| Formula | Symmetry | System | Theory | Result |
|---|---|---|---|---|
| ordered TiS$_{1.5}$Se$_{0.5}$ | - | sheet | GGA-PBEsol | calculated min. direct gap 0.398 eV |
| Hf$_{3}$CN$_{2}$ | P$\bar{3}$m1 | -1% uniaxial strain parallel to [0001] | DFT-LDA | calculated band-gap energy 0.0 eV |
| VGeSi | F222 | (010) biaxial strain, ε = +0.8% | DFT-LDA | atomic volume 13 Å³/atom |
| TiGe$_{2}$O$_{6}$ | C2 | (010) biaxial strain, ε = -3% | GGA-PBE | cell length a 9.374 Å; b 5.174 Å; lattice constant c 5.699 Å; density 3.475 g/cm^3; average nearest-neighbor distance ⟨d$_{NN}$⟩ 1.765 Å; d$_{min}$(Ge–first shell) 1.751 Å |
| Pd$_{2}$TaHfSi$_{4}$ | Pm | under biaxial strain of +2% in the (100) plane, other dimensions fixed | GGA-PBE | calculated band-gap energy 0.0 eV |
| RuFeCr$_{2}$N | P4/mmm | P = 1.5 GPa | r2SCAN meta-GGA | electronic density of states near the Fermi level (within about 0.2 eV) 1.121 states/eV per atom |
| GaBSb$_{2}$ | R3m | constrained to the InBSb$_{2}$ lattice | DFT-LDA | calculated band-gap energy 0.0 eV |
| BiGa$_{2}$I | P$\bar{6}$m2 | - | revPBE | electronic density of states near the Fermi level (within about 0.2 eV) 0.249 states/eV per atom |
| PbCl2-type SnCl$_{2}$ | - | - | DFT-LDA | direction-averaged hole mass m$_{h}$ (harmonic mean) 1.391 m₀ |
| PdSe$_{2}$O$_{5}$ | C2/c | under +6.75% shear between [001] and [010] | rev-vdW-DF2 | total energy per atom referenced to zero strain 5.085 meV atom⁻¹; shear stress σ$_{s}$ 1.668 GPa |
| Ag | Fm-3m | at 12 GPa | r2SCAN meta-GGA | electronic density of states near the Fermi level (within about 0.2 eV) 0.242 states/eV per atom; average band velocity magnitude at E$_{F}$ 15.19 10⁵ m/s |
| HfSiC$_{2}$ | P6$_{3}$mc | - | PET-MAD-S 1.6 (machine-learned potential) | lowest Γ-point phonon frequency excluding acoustic modes (imaginary reported as negative) 52.09 cm^-1 |